Calculated properties

r2SCAN predicts that Mn2Co2NiIrAl2 (P-4m2) has a shear modulus G of 109 GPa, an elastic modulus (E) of 275 GPa, a Poisson coefficient of 0.26, a calculated density of 9.02 g/cm^3, a modulus of hydrostatic compression of 191 GPa and an A^U of 0.87.

r2SCAN+rVV10 gives As2 Ca4 Se1 (Fd-3m) a shear modulus G of 12.0 GPa, an elastic modulus (E) of 32.6 GPa, a Poisson coefficient of 0.36, a calculated density of 2.85 g/cm^3, a modulus of hydrostatic compression of 38.4 GPa and an A^U of 0.58.

r2SCAN gives In4 La5 Zn1 (P4/mmm) a shear modulus G of 23.6 GPa, an elastic modulus (E) of 61.1 GPa, a Poisson coefficient of 0.29, a calculated density of 6.73 g/cm^3, a modulus of hydrostatic compression of 49.4 GPa and an A^U of 2.0.

r2SCAN gives B1 Sc3 Sn1 (Pm-3m) a shear modulus G of 74.9 GPa, an elastic modulus (E) of 175 GPa, a Poisson coefficient of 0.17, a calculated density of 4.37 g/cm^3, a modulus of hydrostatic compression of 88.1 GPa and an A^U of 0.10.